Compound  Symmetry  System  Method  Result  experiment
Lu2Si4CN6  P21/c  -  PBEsol, at the ground state's structure  estimated energy of the trivalent cerium 5d state below the bottom of the conduction band 0.72 eV  -
Na2SeS  P-3m1  -  r2SCAN+rVV10  magnetic moment 0.00 μ_B/atom  -
HfZr3Si5Se  Cmcm  -  r²SCAN  magnetic moment 0.00 μ_B/atom  -
rubidium hafnium rhenium nitride RbHfReN4  R-3m  -  r2SCAN+rVV10  volume 20.7 Å³ per atom  -
RbKAgSeCl  P63mc  -  r2SCAN+rVV10  magnetic moment 0.00 μ_B/atom  -
magnesium aluminum oxide Mg25Al2O28  R-3m  -  r2SCAN+U, scaled to measurement  Eem(Mn²⁺) from r²SCAN+U 1.92 eV  -
Cu2Al2TeS3  C2  -  r²SCAN  theoretical density 4.14 g/cc; E_hull (compound itself excluded from the hull) 46 meV per atom; cohesive energy per atom 4.05 eV per atom  -
Rb3Ba10Cu2Nb15O50  Pm  -  r²SCAN  shear modulus G 46 GPa; Young modulus 117 GPa  -
Fe3Co4Al intermetallic  P4/mmm  -  r²SCAN  theoretical density 7.81 g/cc; E_hull (compound itself excluded from the hull) -2 meV per atom; cohesive energy per atom 4.87 eV per atom; electronic DOS g(EF) 0.18 per eV per atom  -
Zr2Fe3Ni intermetallic  Pmma  (001) surface plane  r²SCAN  surface energy 2.24 J m⁻²  -
ullmannite-type PdSbS(100) surface  -  -  RPBE  DFT (RPBE) adsorption energy for O* 1.67 eV; ΔE_ads(CO) at the RPBE level -0.11 eV; RPBE ΔΔE_ads (O − CO) 1.78 eV  -
calcium mercury oxide CaHgO2  R-3m  -  an optimally tuned hybrid (PBE-based)  optimally tuned αSR 24.5 %; spread of the Wannier function used for tuning 1.04 Å²  -
Hf2Ru5Ga2 intermetallic  P3m1  (10-10) surface plane  r²SCAN  surface energy 2.44 J m⁻²  -
MgSnO3  R3c  -  HSE06  calculated lowest direct bandgap 4.26 eV; calculated energy gap including spin-orbit interaction 4.14 eV  MgSnO3 (phase not stated): optical gap = 3.38 eV (film, direct allowed, spray-deposited from 1:1 Mg:Sn solution, annealed at 500 C, Tauc plot)
magnesium cobalt zinc silicide MgCo10Zn4Si5  I4/m  -  r²SCAN  formation enthalpy -0.23 eV per atom  -
BaMg3GeBiI  P-3m1  -  r2SCAN+rVV10  shear modulus G 16 GPa; Young modulus 41 GPa  -
tantalum cobalt silicide Ta6Co16Si7  Fm-3m  (100) surface plane  r²SCAN  surface energy 2.98 J m⁻²  -
KNaLa2V2O8  P4/nmm  -  r²SCAN  highest magnetic moment on any atom 0.67 Bohr magnetons; spontaneous magnetization 0.00 T; min(E_non-FM) − EFM -70 meV per magnetic atom  -
thorium nickel antimonide Th3Ni3Sb4  R3m  -  r²SCAN  volume 26.5 Å³ per atom  -
lithium molybdenum nitride Li9MoN5  I-4  -  r²SCAN  ε_elec from r2SCAN 4.81  -
niobium molybdenum oxide Nb2Mo2O11  Pmn21  -  r²SCAN  shear modulus G 55 GPa; Young modulus 145 GPa  -
manganese gold selenide MnAuSe2  P63/mmc  (10-10) surface plane  r²SCAN  work function φ 5.45 eV  -
HfMoCo2Si2  Pmn21  -  r2SCAN+rVV10  theoretical density 9.47 g/cc; E_hull (compound itself excluded from the hull) -9 meV per atom; cohesive energy per atom 6.03 eV per atom; electronic DOS g(EF) 0.40 per eV per atom  -
CoSc2SbI2  P3m1  neutral missing I atom  r2SCAN+rVV10  vacancy-induced change in total magnetic moment 1 Bohr magnetons  -